Calculated properties

tetragonal Ca4PtAu (P4/mmm); r²SCAN; ρλ product along the least favorable axis: 25.3 ×10⁻¹⁶ Ω m²
tetragonal Ir2Pt (I4/mmm); r²SCAN; ρλ product along the least favorable axis: 5.44 ×10⁻¹⁶ Ω m²